Within ωB97M-V/SMD//B3LYP-D4, the splitting of the germanium model compound GeH2(GeH3)-GeH3 at the Ge-Ge bond by the HF2⁻ anion in water (no additional explicit waters, 1 M etchant, direct pathway without adduct formation) (remark: this method missed its lab check; with so few waters the separated reactants lie too high, so the etchant seems too reactive) is found to have a reactant complex (RC) electronic energy relative to infinitely separated reactants of -6.0 kJ mol⁻¹, an electronic energy of the first transition state relative to the separated reactants (Ge-F forms and Ge-Ge breaks) of 94.9 kJ/mol, an electronic energy change from the separated reactants to the intermediate in which the bond is broken and the central atom bears a new group of 91.9 kJ mol⁻¹, an electronic energy of the second transition state (hydrogen transfer) with respect to the isolated reactants of 103.5 kJ mol⁻¹ and a ΔE_elec of the product complex vs. separated reactants of -5.0 kJ mol⁻¹. Within DD-r2SCAN, W on Al's site in alpha-Al2O3 (R-3c) (net spin 3 μB at charge 0 and 2 μB at charge -1) (remark: a lower state was found) is found to have a transition level ε(0/−) measured from the VBM of 8.35 eV and a transition level ε(0/−) measured down from the CBM of 1.80 eV. A Ga atom (bonded to 4 O at 1.80 to 1.94 Å; 3.7 Å from the defect's centre; 1.1 Å into the amorphous In3GaZn2O8 from the interface) at an O vacancy with added 2 H (charge +4; 0.3 Å into the amorphous In3GaZn2O8 from the interface) in a stack of a-HfO2 on a-In3GaZn2O8 was studied in PBEsol ΔSCF on HSE06 geometries (remark: atoms' shifts narrowly missed their lab check; one small model of the interface; includes a wider rearrangement of the stack; the passivant doesn't stay bonded at the defect), where its EB − ⟨EB⟩ for Ga 2p (average taken inside the amorphous In3GaZn2O8 without the defect) equals 0.75 eV, its initial-state part of ΔEB(Ga 2p) w.r.t. the mean EB of interior sites in amorphous In3GaZn2O8 with the defect absent equals 0.82 eV and its final-state contribution to the Ga 2p core-level shift relative to the mean line inside defect-free amorphous In3GaZn2O8 equals -0.07 eV. An O atom (bonded to 1 In and 2 Ga; 3.58 Å from the defect) at interstitial H (charge -1; as H on metal; nearest metals Ga at 1.6 Å, Ga at 2.7 Å, Zn at 2.7 Å, Zn at 3.0 Å and Zn at 3.3 Å) in amorphous In-Ga-Zn-O (In:Ga:Zn = 1:2:1) was studied in r2SCAN meta-GGA (remark: such values missed their lab check; a learned potential made the glass; usually not the lowest form at this charge), where its ¹⁷O NMR quadrupolar coupling parameter C_Q equals 5.05 MHz and its electric field gradient asymmetry parameter equals 0.58.